| Formula | Symmetry | Case | Functional | Remark | Result |
|---|---|---|---|---|---|
| alpha-Al2O3 | R-3c | C on O's site next to Cl on O's site, in its lowest form at each charge | HSE06 | the supercell may bias an open shell's anisotropy; not checked against measurements | lowest principal value of the force dipole tensor at defect charge q = 0 (positive when it dilates the crystal) 20.2 eV; middle principal value of the elastic dipole tensor Pij at q = 0 (positive = expands the crystal) 28.8 eV; maximum eigenvalue of the elastic dipole tensor Pij for q = 0 (positive = expansive) 35.4 eV |
| AlN | - | Ti–Zr complex (Ti_Al–Zr_Al), in its lowest form at each charge | r2SCAN | not checked against measurements | lowest principal value of the force dipole tensor at defect charge q = 0 (positive when it dilates the crystal) 5.7 eV; middle principal value of the elastic dipole tensor Pij at q = 0 (positive = expands the crystal) 23.5 eV; maximum eigenvalue of the elastic dipole tensor Pij for q = 0 (positive = expansive) 24.1 eV |
| GaN | - | Fe–P complex (Fe_Ga–P_N), in its lowest form at each charge | r2SCAN | not checked against measurements | lowest eigenvalue of the elastic dipole tensor in charge state +1, with the Fermi level at the VBM (positive for lattice expansion) 8.0 eV; intermediate principal value of the force dipole tensor (elastic dipole, positive for dilation of the crystal) in the +1 charge state, EF at the valence band top 19.9 eV; largest elastic dipole eigenvalue at charge +1, Fermi energy at the valence-band maximum (positive if the lattice expands) 19.9 eV |
| monoclinic HfO2 | - | Lu–Ti complex (Lu_Hf–Ti_Hf), in its lowest form at each charge | HSEsol | the supercell may bias an open shell's anisotropy; not checked against measurements | lowest eigenvalue of the elastic dipole tensor in charge state +1, with the Fermi level at the VBM (positive for lattice expansion) -3.2 eV; intermediate principal value of the force dipole tensor (elastic dipole, positive for dilation of the crystal) in the +1 charge state, EF at the valence band top -1.5 eV; largest elastic dipole eigenvalue at charge +1, Fermi energy at the valence-band maximum (positive if the lattice expands) 1.8 eV |
| Si2N2O | Cmc21 | C on N's site next to a vacancy of O, in its lowest form at each charge | DD-r2SCAN | not checked against measurements | lowest eigenvalue of the elastic dipole tensor in charge state +1, with the Fermi level at the VBM (positive for lattice expansion) -0.7 eV; intermediate principal value of the force dipole tensor (elastic dipole, positive for dilation of the crystal) in the +1 charge state, EF at the valence band top 10.6 eV; largest elastic dipole eigenvalue at charge +1, Fermi energy at the valence-band maximum (positive if the lattice expands) 13.0 eV |
| alpha-quartz SiO2 | - | C–K complex (C_O–K_i), in its lowest form at each charge | DD-r2SCAN | not checked against measurements | lowest eigenvalue of the elastic dipole tensor in charge state -1, with the Fermi level at the VBM (positive for lattice expansion) 4.4 eV; intermediate principal value of the force dipole tensor (elastic dipole, positive for dilation of the crystal) in the -1 charge state, EF at the valence band top 5.0 eV; largest elastic dipole eigenvalue at charge -1, Fermi energy at the valence-band maximum (positive if the lattice expands) 10.7 eV |
| m-ZrO2 | - | Ta–vacancy complex (Ta_Zr–V_O), in its lowest form at each charge | DD-r2SCAN | the supercell may bias an open shell's anisotropy; not checked against measurements | lowest principal value of the force dipole tensor at defect charge q = 0 (positive when it dilates the crystal) -6.9 eV; middle principal value of the elastic dipole tensor Pij at q = 0 (positive = expands the crystal) -5.8 eV; maximum eigenvalue of the elastic dipole tensor Pij for q = 0 (positive = expansive) -4.2 eV |
| HfZrO4 | Pc | Al on Hf's site next to W on Hf's site, an ordered alloy, in its lowest form at each charge | DD-r2SCAN | the supercell may bias an open shell's anisotropy; not checked against measurements | lowest principal value of the force dipole tensor at defect charge q = 0 (positive when it dilates the crystal) -15.8 eV; middle principal value of the elastic dipole tensor Pij at q = 0 (positive = expands the crystal) -12.5 eV; maximum eigenvalue of the elastic dipole tensor Pij for q = 0 (positive = expansive) -2.2 eV |
| 3C-SiC | #216 | N–vacancy complex (N_C–V_Si), in its lowest form at each charge | DD-r2SCAN | the spin is unsure; not checked against measurements | lowest principal value of the force dipole tensor at defect charge q = 0 (positive when it dilates the crystal) -3.1 eV; middle principal value of the elastic dipole tensor Pij at q = 0 (positive = expands the crystal) -1.0 eV; maximum eigenvalue of the elastic dipole tensor Pij for q = 0 (positive = expansive) 7.1 eV |
| monoclinic Ga2O3 | - | Ir substitutional on Ga (Ir_Ga), in its lowest form at each charge | r2SCAN | not checked against measurements | lowest principal value of the force dipole tensor at defect charge q = 0 (positive when it dilates the crystal) 2.3 eV; middle principal value of the elastic dipole tensor Pij at q = 0 (positive = expands the crystal) 5.0 eV; maximum eigenvalue of the elastic dipole tensor Pij for q = 0 (positive = expansive) 6.2 eV |
| alpha-quartz GeO2 | P3121 | interstitial Ru, in the lowest form on its migration path | DD-r2SCAN | the supercell may bias an open shell's anisotropy; not checked against measurements | lowest eigenvalue of the elastic dipole tensor in charge state +1, with the Fermi level at the VBM (positive for lattice expansion) -0.8 eV; intermediate principal value of the force dipole tensor (elastic dipole, positive for dilation of the crystal) in the +1 charge state, EF at the valence band top 2.0 eV; largest elastic dipole eigenvalue at charge +1, Fermi energy at the valence-band maximum (positive if the lattice expands) 8.1 eV |
| rhombohedral LaAlO3 | R-3c | Hf on Al's site next to N on O's site, in its lowest form at each charge | HSE06 | rough, as the host's stress is far from linear; not checked against measurements | lowest principal value of the force dipole tensor at defect charge q = 0 (positive when it dilates the crystal) 19.5 eV; middle principal value of the elastic dipole tensor Pij at q = 0 (positive = expands the crystal) 20.0 eV; maximum eigenvalue of the elastic dipole tensor Pij for q = 0 (positive = expansive) 28.1 eV |
| hexagonal La2O3 | #164 | interstitial Pt atom (Pt_i), in the lowest form on its migration path | HSE06 | a rival form or path lies close; not checked against measurements | lowest eigenvalue of the elastic dipole tensor in charge state +2, with the Fermi level at the VBM (positive for lattice expansion) 13.2 eV; intermediate principal value of the force dipole tensor (elastic dipole, positive for dilation of the crystal) in the +2 charge state, EF at the valence band top 13.9 eV; largest elastic dipole eigenvalue at charge +2, Fermi energy at the valence-band maximum (positive if the lattice expands) 25.4 eV |
| bixbyite Y2O3 | - | Ca–N complex (Ca_Y–N_O), in its lowest form at each charge | HSE06 | the supercell may bias an open shell's anisotropy; not checked against measurements | lowest eigenvalue of the elastic dipole tensor in charge state +2, with the Fermi level at the VBM (positive for lattice expansion) 3.4 eV; intermediate principal value of the force dipole tensor (elastic dipole, positive for dilation of the crystal) in the +2 charge state, EF at the valence band top 9.7 eV; largest elastic dipole eigenvalue at charge +2, Fermi energy at the valence-band maximum (positive if the lattice expands) 12.0 eV |
| β-Si3N4 | - | Ti–H complex (Ti_Si–H_i), in its lowest form at each charge | HSE06 | the supercell may bias an open shell's anisotropy; not checked against measurements | lowest principal value of the force dipole tensor at defect charge q = 0 (positive when it dilates the crystal) 8.6 eV; middle principal value of the elastic dipole tensor Pij at q = 0 (positive = expands the crystal) 20.2 eV; maximum eigenvalue of the elastic dipole tensor Pij for q = 0 (positive = expansive) 21.3 eV |
| GaAs | - | As–Zn complex (As_Ga–Zn_Ga), in its lowest form at each charge | HSE06 | - | lowest principal value of the force dipole tensor at defect charge q = 0 (positive when it dilates the crystal) 1.6 eV; middle principal value of the elastic dipole tensor Pij at q = 0 (positive = expands the crystal) 3.3 eV; maximum eigenvalue of the elastic dipole tensor Pij for q = 0 (positive = expansive) 3.6 eV |